Calculated properties

## In4P3Sb (R3m), (11-20) slab, 8.5 Å film
SCAN+rVV10 results
electron affinity χ: 3.94 eV

## β-SrHN, (110) slab, 10.4 Å film
vdW-DF-cx results
remark: doubtful: it includes the strain energy of another functional's geometry
E_surf: 0.67 J/m²

## AlInTe3 (P21/c), (010) slab, 8.1 Å film
HSE12+SOC results
electron affinity χ: 3.91 eV

## SnMg2SiN4 (P21), neutral magnesium vacancy defect (v_{Mg}) (site 2 of 2), 32-atom cell
revTPSS results
net magnetic moment of the simulation cell (spin only): 2 μ_B
highest spin magnetic moment among all atomic sites: 0.465 μ_B

## ThCsS2F (P21/m), (010) slab, 8.4 Å film
HSE06 results
valence band maximum below the vacuum level: 5.22 eV

## Ir6Al2B (Fm-3m)
PBEsol results
Hill-averaged Poisson ratio: 0.299
polycrystalline P-wave velocity: 5.329 km/s
polycrystalline transverse sound velocity: 2.854 km/s
Debye temperature from elastic constants: 399.3 K

## GaAu2Mg (P63/mmc), aluminum atom occupying a gallium lattice site (Al_{Ga}), 1 in 8
r²SCAN+D3(BJ)+SOC results
DOS within ~0.4 eV of EF: 0.204 states/eV per atom

## ZnCdMg2O4 (P4/mmm), neutral cadmium vacancy defect (v_{Cd}), 32-atom cell
r2SCAN results
mean radial shift ⟨Δr⟩ of the defect's first neighbours (negative if inward): 0.045 Å
largest atomic shift in the host crystal: 0.086 Å

## Ga2PdMn (P4/mmm)
PBEsol results
formation energy from the elements: -0.36 eV atom⁻¹

## Mo2TaTi (Cmcm), (001) slab, 6.7 Å film
SevenNet-0 (machine-learned potential) results
E_surf: 2.57 J/m²

## W2AgLaO8 (I-4)
HSE06 results
calculated band-gap energy: 4.77 eV

## Hf6CN2 (P-31m), (11-20) slab, 5.6 Å film
vdW-DF3-opt2 results
remark: doubtful: it includes the strain energy of another functional's geometry
E_surf: 2.69 J/m²